Computed values

[HSE06@PBE] ordered In0.5Al0.5Sb [P-4m2, #115], [001]–[110] shear strain: +1.5%: computed bandgap = 1.27 eV
[DFT (LDA)] Al3P2As [Pmm2, #25]: computed bandgap = 1.18 eV
[DFT-PBE] Zr2ScKO6 [Amm2, #38]: computed bandgap = 3.39 eV
[HSE06@PBE] 4H-silicon carbide, +1.5% biaxial strain parallel to (0001): computed bandgap = 3.14 eV [lab value: unstrained SiC (4H, P63mc): band gap 3.23 eV (approximate)]